At the r²SCAN level, Pb3Ni on amorphous HfO2 (remark: a learned potential made the glass) shows a separated-electrode WF of 3.95 eV and a work of adhesion W<sub>ad</sub> for rigid separation of 0.267 J m⁻².
According to r²SCAN, AgY/amorphous ZrO<sub>2</sub> (remark: a learned potential made the glass) has a separated-electrode WF of 3.09 eV and a work of adhesion W<sub>ad</sub> for rigid separation of 3.65 J m⁻².
According to r²SCAN, NbRh/amorphous ZrO<sub>2</sub> (remark: a learned potential made the glass) has a separated-electrode WF of 4.07 eV and a work of adhesion W<sub>ad</sub> for rigid separation of 3.00 J m⁻².
According to r²SCAN, La/amorphous Al<sub>2</sub>O<sub>3</sub> (remark: a learned potential made the glass) has a separated-electrode WF of 2.75 eV.
According to r²SCAN, PbTi on amorphous HfO2 (remark: a learned potential made the glass) has a separated-electrode WF of 3.72 eV and a work of adhesion W<sub>ad</sub> for rigid separation of 1.32 J m⁻².
According to r²SCAN, SrV on amorphous HfO2 (remark: a learned potential made the glass) has a separated-electrode WF of 2.69 eV and a work of adhesion W<sub>ad</sub> for rigid separation of 2.58 J m⁻².
At the r²SCAN level, V3Nb on amorphous HfSiO4 (remark: a learned potential made the glass) shows a separated-electrode WF of 3.78 eV and a work of adhesion W<sub>ad</sub> for rigid separation of 2.18 J m⁻².
At the r²SCAN level, Be<sub>3</sub>Ti/amorphous HfO<sub>2</sub> (remark: a learned potential made the glass) shows a separated-electrode WF of 3.88 eV and a work of adhesion W<sub>ad</sub> for rigid separation of 3.35 J m⁻².